Crystal; Symmetry; System; Functional; Surface energy per unit area [J m⁻²]
NaCrSe2; No. 166; (11-20) slab, 3.7 Å film; DFT-PBEsol; 0.52